Calculated properties

1. the gas-phase ion-pair formation e⁻ + InH2(PH3) → InH2⁻ + PH3⁺ + e⁻: ωB97M-V//ωB97X-D3(BJ) (remark: not checked against measurements) thermodynamic threshold energy at 0 K 8.78 eV
2. the gas-phase dissociative ionization e⁻ + Nb(NtBu)Br3 → Nb(NtBu)Br2⁺ + Br + 2 e⁻: r2SCAN-D4//ωB97X-D3(BJ) (remark: not checked against measurements) thermodynamic threshold energy at 0 K 11.42 eV